Simulation summary

Compound; Symmetry; System; Method; Remark; Result
rs-AlN with 4.17 cation% Ca and 4.17 cation% Hf; -; zero external stress, random alloy modelled by one Al44Ca2Hf2N48 SQS; DFT (r2SCAN); the same calculation in r2SCAN+rVV10 missed its lab check; energy relative to the wurtzite phase 336.7 meV per formula unit
fluorine substituting for oxygen in amorphous gallium zinc oxide with Ga:Zn = 5:1; -; O site, originally CN = 3 with r(O–Ga) = 1.81, 1.87, 1.96 Å; DD-PBE0; "a learned potential made the glass; not checked against measurements; one site in one model"; "energy change on filling the oxygen vacancy from ½F2 (charge 0 before and +1 after, Fermi level at the conduction band edge, negative if favourable) -3.15 eV; energy change on filling the oxygen vacancy from ½F2 (charge +2 before and +1 after, Fermi level at the conduction band edge, negative if favourable) -5.91 eV"
low-density a-InGaZnO4 (ρ = 5.24 g/cm³); -; "O atom (bonded to 1 In and 2 Zn; 3.02 Å from the defect) at an O vacancy holding two H (charge +2; as one H on metal and a hydroxyl; the missing O was bonded to 2 Ga and 1 Zn; nearest metals Ga at 1.8 Å, Zn at 2.0 Å, Ga at 2.7 Å, Zn at 3.1 Å and Zn at 3.6 Å)"; HSE06 on r²SCAN geometries; "such values missed their lab check; a learned potential made the glass"; NQCC C_Q for ¹⁷O 4.96 MHz
ML SnS (SnS structure); -; strained by +4% along zigzag and clamped along armchair, atoms relaxed from a polar structure; DFT (LDA); "not checked against measurements; the polar form is unstable; another form is lower than the polar one"; "VBM energy with the top-side vacuum level set to zero -4.680 eV; conduction band edge with respect to the vacuum level above the slab -3.685 eV"
the gas-phase dissociation Si(OH)2(OEt) → Si(OH)2 + OEt; -; -; CCSD(T)//ωB97X-D3(BJ); "not checked against measurements; a structure keeps a stray imaginary mode"; dissociation energy at 0 K 2.86 eV
a-HfO2 with an OH site density of 6.7 sites/nm²; -; "reaction [C2H3O2]* + Hf(MeCp)2Me(OMe) → Me* + [C2H3O2]Hf(MeCp)2(OMe)* (Hf(MeCp)2Me(OMe) = methoxo(methyl)bis(methylcyclopentadienyl)hafnium) at a full inhibitor layer of acetic acid (bound by AcOH + OH* → C2H3O2* + H2O; 6.7 per nm²), cell footprint 1.19 nm²"; rev-vdW-DF2//r²SCAN+rVV10; "not checked against measurements; one patch of a glass that a learned potential made; other bonds change too"; "transition-state energy relative to the separated reactants 1.21 eV; ETS − EIS, with the adsorbed state as initial state (IS) 1.99 eV; reaction energy from the separated reactants to the adsorbed products 1.03 eV"
alpha-Al2O3; -; Zr_{Al}-H_{i}, charge -1, C3 symmetry, local vibrational mode: the highest of 2, mainly a stretch of Zr-H; HSE06 at r²SCAN's lattice; -; harmonic vibrational frequency 2317 cm-1
the aqueous cleavage of the Ge-O bond of Ge(OH)3-OGeH3 (a cluster model of GeO2) by HF with H3O⁺; -; 3 further explicit waters, etchant at 1 mol/L, its parts already together, an alternative to the lowest path found, associative path; PBE0-D3(BJ)/SMD//B3LYP-D4; this method missed its lab check; Gibbs energy of activation at 25 °C taken as the largest increase from the reactants or any preceding minimum 40.5 kJ mol⁻¹
H-transfer step from adsorbed CHCCCH to the Mo(321) surface, CHCCCH* → CHCCC* + H*; -; -; r²SCAN+rVV10//rev-vdW-DF2; the same calculation in rev-vdW-DF2 missed its lab check; "forward activation barrier from the adsorbed reactant 0.66 eV; saddle-point energy with respect to the gaseous reactant -5.52 eV"
Si-terminated TiSi(210) slab with SiBrI adsorbed (bulk axes b < c < a); -; -; rev-vdW-DF2; this method missed its lab check; formation energy relative to HBr(g), SiH4(g), HI(g) and H2(g) -3.02 eV
Ti_4 cluster on 1L-MoS2; -; not reacted with the substrate; HSE06+D3(BJ)//r²SCAN+rVV10; "the same calculation in r2SCAN+rVV10 missed its lab check; rests on an intact structure that is metastable against reacting with the surface"; energy of the heaped or upright form less the flat-lying form 0.48 eV
TaSi2; P6_222, No. 180; Pt_{Ta}, chemical potentials bounded by the elemental phases or spontaneous vacancy formation, competing compounds not considered; RPBE on r²SCAN geometries; not checked against measurements; "solution energy of Pt under Ta-rich conditions, relative to bulk Pt 1.81 eV; solution energy of Pt under Si-rich conditions, relative to bulk Pt 0.47 eV"